| compound | symmetry | theory | remark | energy of mixing from KAu2 and NaAu2 in the P63/mmc structure [meV/atom] |
|---|---|---|---|---|
| ordered K0.25Na0.75Au2 | P3m1 | PBE+D3 | doubtful: it includes the strain energy of another functional's geometry | 7.037 |